Calculated properties

When the reaction WCl5 → WCl4* + Cl* at a full inhibitor layer of aniline (bound by aniline → C6H6N* + ½ H2; 2.7 per nm²), less one molecule per cell, on clean W(110) (slab cell with a surface area of 1.48 nm²) is calculated with rev-vdW-DF2//r²SCAN+rVV10 (remark: not checked against measurements), the reaction energy (from the separated reactants to the adsorbed products) is -4.59 eV.
We ran rev-vdW-DF2//r²SCAN+rVV10 on the reaction Ru(tmm)(CO)3 → Ru(tmm)(CO)2* + CO* (Ru(tmm)(CO)3 = tricarbonyl(trimethylenemethane)ruthenium) at a full inhibitor layer of thiophene (bound by thiophene → C4H3S* + ½ H2; 4.7 per nm²), less one molecule per cell, on bare Cu(111) (1.48 nm² cell) (remark: not checked against measurements; the inhibitors move aside, over an unknown barrier) and found that its reaction energy (from the separated reactants to the adsorbed products) is 0.05 eV.
We ran transition-state theory on rev-vdW-DF2//r²SCAN+rVV10 on the reaction SiMe2Cl2 → SiMe2Cl* + Cl* (with one of the surface's OH pulled off it and onto the Si in the product's settled form, so that the unit has no bond to the surface; SiMe2Cl2 = dichlorodimethylsilane) on amorphous Al2O3 surface with an OH density of 7.2 nm⁻² (lateral cell area 1.11 nm², under 10 Pa of gas) (remark: this method missed its lab check on sticking probabilities; a lower path may exist; a product has no bond to the surface, and might desorb; one patch of a glass that a learned potential made; the product can fall back, so it assumes a further step that takes 1 s; the slab has a lower form; with estimated vibrations) and found that its log10 of the net rate per site in s⁻¹, ignoring competing reactions (150 °C) is -6.0, its log10 of the net rate per site in s⁻¹, ignoring competing reactions (250 °C) is -5.0, its log10 of the net rate per site in s⁻¹, ignoring competing reactions (350 °C) is -4.5 and its log10 of the net rate per site in s⁻¹, ignoring competing reactions (450 °C) is -5.3.
We ran transition-state theory on rev-vdW-DF2//r²SCAN+rVV10 on the reaction Mo(CO)6 → Mo(CO)5* + CO* at a full inhibitor layer of hexanethiol (bound by HexSH → C6H13S* + ½ H2; 5.6 per nm²) on TiN (100), bare (lateral cell area 1.78 nm², under 10 Pa of gas) (remark: not checked against measurements; from a constrained structure, not a true saddle; its electronic state is in doubt; with estimated vibrations) and found that its log10 of the rate constant of the reaction from the adsorbed state in s⁻¹ (250 °C) is -73.6.
When the reaction [C2H3O2]* + MoCl5 → Cl* + [C2H3O2]MoCl4* at a full inhibitor layer of acetic acid (bound by AcOH + OH* → C2H3O2* + H2O; 5.7 per nm²) on wurtzite CoO(0001) with 5.7 bridging OH per nm² (a model of cobalt's native oxide) (1.40 nm² cell, gas at 10 Pa) is calculated with transition-state theory on rev-vdW-DF2//r²SCAN+rVV10 (remark: not checked against measurements; from a constrained structure, not a true saddle; its electronic state is in doubt; the adsorbed precursor is ionized, so this holds only at about one per cell; the top may be a constrained point on the way into the layer; this method nearly closes the oxide's gap; with estimated vibrations), the Arrhenius activation energy of the reaction from the adsorbed state (400 °C) is 1.41 eV, the log10 of the rate constant of the reaction from the adsorbed state in s⁻¹ (400 °C) is 1.5 and the log10 of the forward rate per site in s⁻¹, ignoring the reverse reaction (400 °C) is -5.1.
When the reaction O-H* + Ru(EtCp)(dmpd) → O-Ru(EtCp)* + Hdmpd (Ru(EtCp)(dmpd) = (2,4-dimethylpentadienyl)(ethylcyclopentadienyl)ruthenium) at a full inhibitor layer of (dimethylamino)trimethylsilane (bound by SiMe3(NMe2) + H* → SiC3H9* + C2H7N; 2.8 per nm²), less one molecule per cell, on amorphous SiO2 surface with an OH density of 4.1 nm⁻² (lateral cell area 1.45 nm², under 10 Pa of gas) is calculated with transition-state theory on rev-vdW-DF2//r²SCAN+rVV10 (remark: not checked against measurements; from a constrained structure, not a true saddle; one patch of a glass that a learned potential made; the slab has a lower form; the top may be a constrained point on the way into the layer; with estimated vibrations), the log10 of the rate constant of the reaction from the adsorbed state in s⁻¹ (250 °C) is -5.1, the log10 of the reverse rate constant in s⁻¹ (250 °C) is 3.7 and the log10 of the reaction probability per collision (250 °C) is -18.3.
We ran transition-state theory on r²SCAN+rVV10 on the reaction MoF6 → MoF5* + F* at a full inhibitor layer of aniline (bound by aniline → C6H6N* + ½ H2; 2.6 per nm²) on clean Mo(110) (lateral cell area 1.54 nm², under 10 Pa of gas) (remark: not checked against measurements; each molecule is taken to wait as the bound ion; the adsorbed precursor is ionized, so this holds only at about one per cell; the inhibitors move aside, over an unknown barrier; the product can fall back, so it assumes a further step that takes 1 s; with estimated vibrations) and found that its log10 of the net rate per site in s⁻¹, ignoring competing reactions (250 °C) is -2.0, its log10 of the net rate per site in s⁻¹, ignoring competing reactions (400 °C) is -1.7 and its log10 of the net rate per site in s⁻¹, ignoring competing reactions (550 °C) is -1.6.
When the reaction Hf(NMe2)4 → Hf(NMe2)3* + NMe2* (Hf(NMe2)4 = tetrakis(dimethylamido)hafnium) on clean Ir(111) (slab cell with a surface area of 1.02 nm²) is calculated with r²SCAN+rVV10 (remark: crowded by its periodic images; the saddle may be that of another motion), the Bader charge of the reacting Hf atom at the transition state is 2.28 e and the Bader charge of the reacting N atom at the transition state is -1.02 e.
We ran transition-state theory on r²SCAN+rVV10 on MoF6 adsorbed on H-covered Co(0001) (1 ML, fcc sites) (lateral cell area 0.84 nm², under 10 Pa of gas) (remark: not checked against measurements; another reaction may be faster; crowded by its periodic images; the adsorbed molecule is an ion) and found that its log10 of the equilibrium fractional coverage by the intact molecule, ignoring reactions (250 °C) is -4.9.
We ran transition-state theory on rev-vdW-DF2//r²SCAN+rVV10 on the reaction O-H* + ZrCl4 → O-ZrCl3* + HCl at a full inhibitor layer of aniline (bound by aniline + OH* → C6H6N* + H2O; 4.2 per nm²), less one molecule per cell, on amorphous HfO2 surface with an OH density of 6.7 nm⁻² (lateral cell area 1.19 nm², under 10 Pa of gas) (remark: not checked against measurements; one patch of a glass that a learned potential made; with estimated vibrations) and found that its Arrhenius activation energy of the reaction from the adsorbed state (250 °C) is 1.12 eV, its log10 of the rate constant of the reaction from the adsorbed state in s⁻¹ (250 °C) is 2.3, its log10 of the reverse rate constant in s⁻¹ (250 °C) is 11.6 and its log10 of the reaction probability per collision (250 °C) is -3.4.
We ran r²SCAN+rVV10 on the reaction [C6H6N]* + CCTBA → [C6H6N]Co2(CO)5(C6H10)* + CO (CCTBA = dicobalt hexacarbonyl tert-butylacetylene) at a full inhibitor layer of aniline (bound by aniline → C6H6N* + ½ H2; 1.9 per nm²) on clean Ru(0001) (slab cell with a surface area of 1.57 nm²) (remark: not checked against measurements; a spectator ligand has slipped on or left its metal) and found that its reaction energy (from the separated reactants to the adsorbed products) is -1.55 eV and its reaction energy (from the separated reactants to the separated products) is 0.63 eV.
We ran optB88-vdW//r²SCAN+rVV10 on the reaction Hf(NMe2)4 → C8H23HfN4* + H* (by C-H scission; Hf(NMe2)4 = tetrakis(dimethylamido)hafnium) at a full inhibitor layer of butanethiol (bound by BuSH → C4H9S* + ½ H2; 6.5 per nm²) on bare NiAl(110) (0.92 nm² cell) (remark: not checked against measurements; a surface atom is drawn up, over an unknown barrier; crowded by its periodic images; from a constrained structure, not a true saddle; the inhibitors move aside, over an unknown barrier) and found that its activation barrier (from the adsorbed state) is 6.83 eV.
We ran rev-vdW-DF2//r²SCAN+rVV10 on the reaction Si-H* + RuO4 → Si-(RuO4·H)* on Si0.5Ge0.5(100)-(2×1), with one H on each dimer atom (1.22 nm² cell) (remark: not checked against measurements; one random arrangement of the alloy) and found that its reaction energy (from the separated reactants to the adsorbed products) is -2.55 eV.
When H2 adsorbed on β-Si3N4(0001) with 6.0 OH and 6.0 NH per nm², carrying the product of O-H* + Ru(EtCp)(dmpd) → O-Ru(EtCp)* + Hdmpd (slab cell with a surface area of 1.50 nm²) is calculated with rev-vdW-DF2//r²SCAN+rVV10 (remark: not checked against measurements; includes a rearrangement of the surface; the reference surface relaxed to a lower form; the slab has a lower form), the molecular adsorption energy (negative if bound) is -0.54 eV.
When the reaction Ru(PhEt)(Et-chd) → C16H21Ru* + H* (by C-H scission, with further changes of bonds; Ru(PhEt)(Et-chd) = (1-ethyl-1,4-cyclohexadiene)(ethylbenzene)ruthenium) on clean (001) surface of C54-TiSi2 (slab cell with a surface area of 1.57 nm²) is calculated with rev-vdW-DF2//r²SCAN+rVV10 (remark: not checked against measurements; other bonds change too; the slab has a lower form), the reaction energy (from the separated reactants to the adsorbed products) is -2.80 eV.
We ran HSE06-D3(BJ)//r²SCAN+rVV10 on the reaction Zr(NMe2)4 → Zr(NMe2)4* (between the inhibitors; Zr(NMe2)4 = tetrakis(dimethylamido)zirconium) at a full inhibitor layer of butanethiol (bound by BuSH + OH* → C4H9S* + H2O; 3.0 per nm²), less one molecule per cell, on m-ZrO2(-111) hydroxylated with 4.5 bridging OH nm⁻² (slab cell with a surface area of 1.33 nm²) (remark: not checked against measurements; a lower path may exist; the top may be a constrained point on the way into the layer) and found that its transition-state energy (relative to the separated reactants) is -1.11 eV and its activation barrier (from the adsorbed state) is 0.58 eV.
We ran transition-state theory on ωB97M-V//r²SCAN+rVV10 on Mo(CO)6 adsorbed on Si(100)-(2×1), with one NH2 and one H on each dimer, and every NH2 on the same side of the row (1.18 nm² cell, gas at 10 Pa) (remark: not checked against measurements) and found that its log10 of the equilibrium fractional coverage by the intact molecule, ignoring reactions (250 °C) is -8.2.